r2SCAN+rVV10//rev-vdW-DF2 predicts that the reaction Al(dmap)I* → AlI* + dmap* on Al-terminated Ni2Al3(10-11) (dmap: 1-dimethylamino-2-propoxide) (remark: the same calculation in rev-vdW-DF2 missed its lab check; DFT didn't follow the whole path) has a transition-state energy relative to the adsorbed reactant of 0.99 eV. rev-vdW-DF2 gives the reaction Rh(CH2CHCH2)(CO)2* → Rh(CH2CHCH)(CO)2* + H* on Rh(111) precovered with 9.9 H per nm² (1.01 nm² cell) (remark: this method missed its lab check on clean surfaces' barriers; the barrier may be too high, as the path starts above the reactants' lowest state) a transition-state energy relative to the adsorbed reactant of 1.15 eV, a transition-state level on the energy profile, with the gas-phase reactant as zero of -1.89 eV and an ETS(covered) − ETS(clean), both relative to the gas phase of 0.69 eV. rev-vdW-DF2 predicts that the RuCl2(CO)3* → RuCl2(CO)2* + CO* step on a mixed Ru/Si-terminated CsCl-type RuSi(110) slab carrying 14.4 extra Si atoms per nm² (supercell area of 0.97 nm²) (remark: this method missed its lab check on clean surfaces' barriers; the surface itself rearranges; the barrier may be too high, as the path starts above the reactants' lowest state; only an estimate, as no saddle converged) has a transition-state energy relative to the adsorbed reactant of 0.88 eV. rev-vdW-DF2 gives the reaction iPr-amd* → CH3CH(CH3)NCCH3* + CH3CH(CH3)N* on Co/Si-terminated CoSi2(110) (iPr-amd: N,N'-diisopropylacetamidinate) (remark: this method missed its lab check) a transition-state energy relative to the adsorbed reactant of 0.70 eV.